- clean Co(0001) vs. SiOCH modelled as methylated a-SiO2 with 2.8 Si-CH3/nm² and 1.4 OH/nm², initial uptake of bis(ethylcyclopentadienyl)ruthenium after the inhibitor 3-hexyne (100 Pa; a full layer wherever it stays), precursor partial pressure 10 Pa: transition-state theory on optB88-vdW//r2SCAN+rVV10 (no better than guessing on published processes) (remark: r2SCAN+rVV10 missed its lab check on sticking probabilities; first steps on ideal surfaces, not a film's selectivity; one patch of a glass that a learned potential made; the limits are for a further step that takes 1 s or no time; the slab may have a lower form; this approach missed its lab check on selectivity; uptake on Co(0001) is rough; uptake on SiOCH may be too high) lower limit of the common logarithm of the Co(0001)-to-SiOCH uptake-rate ratio at 150 °C -5.3, upper limit of log10(R_Co(0001)/R_SiOCH) for uptake at 150 °C -1.6